Computed values

HSE12s predicts that MoBr<sub>4</sub> (No. 12) has a largest local magnetic moment (spin contribution) of 1.067 μB.
HSE06 gives the (110) surface plane of Cs<sub>2</sub>NaFeCl<sub>6</sub> double perovskite (7.3 Å thin film) a largest local magnetic moment (spin contribution) of 4.147 μB.
HSE06 gives a neutral As interstitial in AgNi2AsO6 (R3) (40-atom cell) a largest local magnetic moment (spin contribution) of 1.736 μB.
HSE06 predicts that the (11-20) surface plane of CsReCl<sub>6</sub> (No. 148) (9.3 Å thin film) has a largest local magnetic moment (spin contribution) of 1.373 μB.